Calculations on the aqueous cleavage of the Si-O bond of Si(OH)2F-OSi(OH)3 (a cluster model of SiO2) by HF (3 further explicit waters, etchant at 1 mol/L, associative path) with B3LYP-D4/C-PCM (remark: this method missed its lab check) yield a rise in G at 25 °C evaluated between the same two points as the ωB97M-V barrier of 29.0 kJ mol⁻¹.
Calculations on the F⁻ pathway for Si–N cleavage of the SiO_xN_y model cluster Si(OSiH₃)₂(NH₂)-NHSiH₃ in water (3 additional explicit H₂O, etchant at 1 mol L⁻¹, associative reaction path) with B3LYP-D4/C-PCM (remark: this method missed its lab check; ωB97M-V's Si-N barriers are far below those from measured etch rates) yield a rise in G at 25 °C evaluated between the same two points as the ωB97M-V barrier of 105.7 kJ mol⁻¹.
Calculations on the cleavage of the Si–H bond in SiH(SiH₃)₂-H (Si cluster model) by aqueous H₂F₃⁻ (3 additional explicit H₂O, etchant at 1 mol L⁻¹, associative reaction path) with B3LYP-D4/C-PCM (remark: this method missed its lab check) yield a rise in G at 25 °C evaluated between the same two points as the ωB97M-V barrier of 96.2 kJ mol⁻¹.
Calculations on the aqueous cleavage of the Sn-O bond of Sn(OH)3-OSn(OH)3 (a cluster model of SnO2) by NH2OH (by its O) (3 further explicit waters, etchant at 1 mol/L, a path on which the metal first binds the new group) with B3LYP-D4/C-PCM (remark: this method missed its lab check; the metal has fewer neighbors than in many solids, so may react far more easily than its film; the metal may hold too few waters; ωB97M-V's barriers on metals are below measured ones; forms with a further bridge, which can be much lower, were left out) yield a rise in G at 25 °C evaluated between the same two points as the ωB97M-V barrier of 46.4 kJ mol⁻¹.
Calculations on the aqueous cleavage of the Ge-Si bond of Ge(OSiH3)(SiH3)2-SiH3 (a cluster model of SiGe under its native oxide) by HF (with 3 extra water molecules treated explicitly, 1 mol L⁻¹ etchant, direct pathway involving no adduct) with B3LYP-D4/C-PCM (remark: this method missed its lab check; ωB97M-V's barriers for Ge and SiGe are far above those from measured etch rates) yield a rise in G at 25 °C evaluated between the same two points as the ωB97M-V barrier of 165.4 kJ mol⁻¹.
With B3LYP-D4/C-PCM, we obtain for F⁻ attack on Si(OH)₃-CH₂SiH₃ (a cluster representing SiC or SiCO) with Si–C cleavage in water (1 further explicit water, etchant at 1 mol/L, associative path) (remark: this method missed its lab check; B3LYP-D4 and ωB97M-V disagree, so the saddle may be misplaced; with so few waters the separated reactants lie too high, so the etchant seems too reactive) a rise in G at 25 °C evaluated between the same two points as the ωB97M-V barrier of 138.9 kJ mol⁻¹.
Calculations on the Si-H cleavage reaction between the HF₂⁻ anion and SiGe in aqueous media (cluster model: Si(GeH₃)(OH)₂-H) (3 additional explicit H₂O, etchant at 1 mol L⁻¹, associative reaction path) with B3LYP-D4/C-PCM (remark: this method missed its lab check) yield a rise in G at 25 °C evaluated between the same two points as the ωB97M-V barrier of 70.3 kJ mol⁻¹.
With B3LYP-D4/C-PCM, we obtain for the cleavage of the Ge-H bond in GeH₂(GeH₃)-H (Ge cluster model) by aqueous OH⁻ (with 3 extra water molecules treated explicitly, 1 mol L⁻¹ etchant, direct pathway involving no adduct) (remark: this method missed its lab check; rough, as its top isn't a saddle; ωB97M-V's barriers for Ge and SiGe are far above those from measured etch rates) a rise in G at 25 °C evaluated between the same two points as the ωB97M-V barrier of 145.0 kJ mol⁻¹.
Calculations on aqueous-phase Y–O bond scission by HF + H₃O⁺ in the Y₂O₃ model cluster YF₂(H₂O)-OY(OH)₂(H₂O) (microsolvated by 3 additional H2O, c(preassociated etchant) = 1 mol/L, entering ligand first adds to the metal center) with B3LYP-D4/C-PCM (remark: this method missed its lab check; the metal has fewer neighbors than in many solids, so may react far more easily than its film; the metal may hold too few waters; ωB97M-V's barriers on metals are below measured ones; forms with a further bridge, which can be much lower, were left out) yield a rise in G at 25 °C evaluated between the same two points as the ωB97M-V barrier of 36.0 kJ mol⁻¹.
With B3LYP-D4/C-PCM, we obtain for the aqueous-phase scission of the Si-C linkage by F⁻ in the Si(OSiH₃)(OH)₂-CH₃ cluster representing a low-κ organosilicate dielectric (3 additional explicit H₂O, etchant at 1 mol L⁻¹, associative reaction path) (remark: this method missed its lab check) a rise in G at 25 °C evaluated between the same two points as the ωB97M-V barrier of 191.6 kJ mol⁻¹.
Calculations on aqueous-phase Sc–N bond scission by HF + H₃O⁺ in the ScN model cluster Sc(OH)₂(H₂O)-NHSc(OH)₂(H₂O) (microsolvated by 3 additional H2O, c(preassociated etchant) = 1 mol/L, entering ligand first adds to the metal center) with B3LYP-D4/C-PCM (remark: this method missed its lab check; rough, as its top isn't a saddle; the metal has fewer neighbors than in many solids, so may react far more easily than its film; the metal may hold too few waters; ωB97M-V's barriers on metals are below measured ones; forms with a further bridge, which can be much lower, were left out) yield a rise in G at 25 °C evaluated between the same two points as the ωB97M-V barrier of 62.8 kJ mol⁻¹.
With B3LYP-D4/C-PCM, we obtain for aqueous-phase water attack on the phosphosilicate glass (PSG) model cluster Si(OH)₃-OPO(OH)₂ with rupture of the Si–O bond (associative pathway in pure water, 3 extra explicit H2O) (remark: this method missed its lab check) a rise in G at 25 °C evaluated between the same two points as the ωB97M-V barrier of 64.0 kJ mol⁻¹.